DFT results

Task: estimate the r2SCAN+rVV10 result for a shorted capacitor of tetragonal (P4mm) PbTiO3 (001) between SrO-ended SrRuO3(001) electrodes (17 cation planes thick, ending in TiO2, cubic perovskite SrRuO3 strained to fit the film, abrupt single-domain model, with Sn in place of all the outermost cations at its top interface, polarized toward the top interface, planes counted from the interface that the polarization points away from) (remark: not checked against measurements).
Answer: out-of-plane polar cation-anion offset in cation plane 1 0.15 Å, out-of-plane polar cation-anion offset in cation plane 2 0.15 Å, out-of-plane polar cation-anion offset in cation plane 3 0.13 Å, out-of-plane polar cation-anion offset in cation plane 4 0.15 Å, out-of-plane polar cation-anion offset in cation plane 5 0.13 Å and out-of-plane polar cation-anion offset in cation plane 6 0.15 Å

Task: estimate the r2SCAN+rVV10 result for a short-circuited Ru(0001)/Hf$_{0.5}$Zr$_{0.5}$O$_{2}$(111)/Ru(0001) capacitor with a polar Pca2_1 film (6 cation planes thick, ordered alloy, hcp Ru strained to fit the film, abrupt single-domain model, polarization counted from cubic fluorite, with Ta in place of all the outermost cations and 1/2 O added for each outermost cation at its top interface, polarized toward the top interface, planes counted from the interface that the polarization points away from) (remark: not checked against measurements; the film became distorted at an interface).
Answer: out-of-plane polar cation-anion offset in cation plane 1 0.12 Å, out-of-plane polar cation-anion offset in cation plane 2 0.15 Å, out-of-plane polar cation-anion offset in cation plane 3 0.14 Å, out-of-plane polar cation-anion offset in cation plane 4 0.14 Å, out-of-plane polar cation-anion offset in cation plane 5 0.12 Å and out-of-plane polar cation-anion offset in cation plane 6 0.30 Å

Task: estimate the r2SCAN+rVV10 result for a SrRuO$_{3}$/t-BaTiO$_{3}$ (P4mm)/SrRuO$_{3}$ (001) junction with RuO$_{2}$-terminated electrodes at zero bias (short circuit) (25 cation planes thick, ending in BaO, cubic perovskite SrRuO3 strained to fit the film, abrupt single-domain model, planes counted from the interface that the polarization points away from) (remark: not checked against measurements).
Answer: out-of-plane polar cation-anion offset in cation plane 1 0.05 Å, out-of-plane polar cation-anion offset in cation plane 2 0.10 Å, out-of-plane polar cation-anion offset in cation plane 3 0.09 Å, out-of-plane polar cation-anion offset in cation plane 4 0.11 Å, out-of-plane polar cation-anion offset in cation plane 5 0.09 Å and out-of-plane polar cation-anion offset in cation plane 6 0.11 Å